Task: estimate the r2SCAN meta-GGA result for amorphous As0.5Se0.25Te0.25 (remark: a learned potential made the glass).
Answer: low-frequency dielectric constant 15.0

Task: estimate the r²SCAN+rVV10 result for amorphous B0.42Si0.33Y0.25O1.665 (remark: a learned potential made the glass).
Answer: mass density ρm 3.102 g cm⁻³, Young's modulus 69.5 GPa, mean coordination of the cations 4.26, mean bond length 1.819 Å and formation energy relative to the pure elements -3.03 eV atom⁻¹

Q: What does r²SCAN+rVV10 give for amorphous Si56B44 oxide (remark: a learned potential made the glass)?
A: The mass density ρm is 2.056 g cm⁻³, the Young's modulus is 41.9 GPa, the mean coordination of the cations is 3.56, the mean bond length is 1.524 Å and the formation energy relative to the pure elements is -2.79 eV atom⁻¹.

Q: What does r²SCAN with HSE06's shift give for amorphous B52N48 (mass density 2.474 g cm⁻³) (remark: a learned potential made the glass; this method failed a lab check: refractive index)?
A: The n(633 nm) is 2.219.

Task: estimate the HSE06 hybrid DFT result for amorphous As24Ge11.5S26.4Se38.1 (remark: a learned potential made the glass).
Answer: calculated band gap (tail states excluded) 2.53 eV

Task: estimate the r2SCAN meta-GGA result for amorphous Ti89Si11 oxide (remark: a learned potential made the glass).
Answer: low-frequency dielectric constant 26.3

Q: What does r²SCAN+rVV10 give for amorphous As6Ge25In20Se49 (remark: a learned potential made the glass)?
A: The mass density ρm is 5.204 g cm⁻³, the Young's modulus is 33.0 GPa, the mean coordination number is 3.30, the mean bond length is 2.598 Å and the formation energy relative to the pure elements is -0.297 eV atom⁻¹.

Q: What does r²SCAN+rVV10 give for amorphous Si50B30K20 oxide (remark: a learned potential made the glass)?
A: The mass density ρm is 2.210 g cm⁻³, the Young's modulus is 38.1 GPa, the mean coordination of the cations is 4.35, the mean bond length is 1.974 Å and the formation energy relative to the pure elements is -2.76 eV atom⁻¹.